Calculated properties

- Mo(110)-(2×1) with 0.5 ML of O in threefold hollow sites, S atom (in C2H5S; bonded to C, and to 3 Mo of the surface) of reacted EtSH (split into C2H5S (on Mo) and H (on Mo)), coverage = 0.89/nm2: RPBE ΔSCF on r2SCAN+rVV10 geometries (remark: its lab check passed, but had no case like this; other products may be lower) S 2p3/2 XPS peak position on a Fermi-referenced binding-energy scale calibrated with one measured line 162.31 eV